First-principles data

HfNbFe4Sn2 in P4/mmm / DFT-r2SCAN / crystal density: 9.96 g/cm3 / decomposition energy (negative if stable): 81 meV atom⁻¹ / cohesive energy: 4.82 eV per atom / total DOS at the Fermi energy: 0.54 per eV per atom